First-principles data

With DD-PBE0, we obtain for ZnTe (P4/nmm) a computed band gap of 1.2 eV. Experimentally, ZnTe (cubic, F-43m) has a band gap of 2.25 eV (300 K). Calculations on Cu3TaNbO8 (P1) with HSE06 (remark: not the ground state) yield a computed band gap of 3.0 eV. With HLE17, we obtain for TaSe4 (P4/mcc) a computed band gap of 0.0 eV. With HSE06, we obtain for a (110)-oriented surface of ZnPtHfMg (F4̄3m) (4.5 Å film) a computed band gap of 0.0 eV. Calculations on a (101)-oriented surface of ZnIr₄Fe (P4/mmm) (10.5 Å film) with HSE06 (remark: not the ground state) yield a computed band gap of 0.0 eV. Calculations on a (010)-oriented surface of HgCd₂Te₃ (Cc) (20.7 Å film) with HSE06 yield a computed band gap of 1.4 eV. Calculations on CuIr (C2/m) with r2SCAN+SOC yield a computed band gap of 0.0 eV. With Hartree-Fock, we obtain for Ti₂Cu₂TlCsSe₆ (Pm) a computed band gap of 6.6 eV. With HISS, we obtain for the (100) surface of CaSc2Pd2 (P4/mbm) (3.9 Å film) a computed band gap of 0.0 eV. With HSE06+D3(BJ), we obtain for Sb₂Se₅ (C2/m) a computed band gap of 1.4 eV. With SCAN, we obtain for B₂NP (Pmc2₁) a computed band gap of 1.2 eV. Calculations on a (100)-oriented surface of PdPt₂B (Cmcm) (6.7 Å film) with PBEsol yield a computed band gap of 0.0 eV. Calculations on the (100) surface of AmOCl (P4/nmm) (3.9 Å film) with HSEsol (remark: doubtful) yield a computed band gap of 2.4 eV. With HSEsol, we obtain for Y5Bi4S (I4/m) a computed band gap of 0.0 eV. Calculations on a (101)-oriented surface of SnBa₄F₁₀ (I4/m) (10.3 Å film) with vdW-DF-cx (remark: doubtful) yield a computed band gap of 4.7 eV. With HISS, we obtain for a (110)-oriented film of Zn₄Pd₅Pt₄ (about 14 Å thick (on the ordered crystal's own axes), with Ni for the outermost Pt) a computed band gap of 0.0 eV. Calculations on a (112̄0)-oriented surface of LaLi₂NaP₂ (P3̄m1) (10.7 Å film) with r2SCAN+SOC yield a computed band gap of 1.3 eV. Calculations on BaPtTe (P63/mmc) with HSE06 yield a computed band gap of 0.0 eV. With PBEsol, we obtain for a (101̄0)-oriented surface of IrScY (P6̄2m) (18.3 Å film) a computed band gap of 0.0 eV. With HSE06, we obtain for a (100)-oriented surface of GaAuMg₂Sr (I4mm) (8.9 Å film) a computed band gap of 0.0 eV. Calculations on TaRu2 (I41/amd) with WC yield a computed band gap of 0.0 eV. With HSE06, we obtain for a (110)-oriented surface of AlPtMnTi (F4̄3m) (8.5 Å film) (remark: doubtful) a computed band gap of 0.7 eV. Calculations on a (0001)-oriented film of Pd₃Rh₂ (about 11 Å thick ({111} on the underlying cubic axes), with Co for the outermost Rh) with r2SCAN yield a computed band gap of 0.0 eV. With PBEsol, we obtain for AlGaSe₃ (R3c) a computed band gap of 0.2 eV. Calculations on GaAl₃AsP₂Bi (Cm) with PBEsol (remark: doubtful: the gap is so narrow that the bands may be crossed or inverted) yield a computed band gap of 0.1 eV. Calculations on a (100)-oriented surface of Al₃Ti₂ (I4/mmm) (8.3 Å film) with r2SCAN yield a computed band gap of 0.0 eV. Calculations on a (100)-oriented surface of TaTi (P4/nmm) (14.7 Å film) with LDA yield a computed band gap of 0.0 eV. With LDA, we obtain for a (001)-oriented surface of Pt₂Ta (I4/mmm) (8.4 Å film) a computed band gap of 0.0 eV. With HSE06, we obtain for a (100)-oriented surface of Sn₂Al₂Ba (P4/nmm) (5.1 Å film) a computed band gap of 0.0 eV. Calculations on a (001) film of EuCrO3 (about 8 Å thick, with Se for the outermost O) with r2SCAN yield a computed band gap of 0.0 eV. Calculations on Zn₂Ca₃Sr₄ (C2/m) with HSEsol yield a computed band gap of 0.0 eV. Calculations on a (101̄0)-oriented film of AlZn₂Pd₆La₃ (about 10 Å thick (on the ordered crystal's own axes), with Y for the outermost La) with HSE06 yield a computed band gap of 0.0 eV.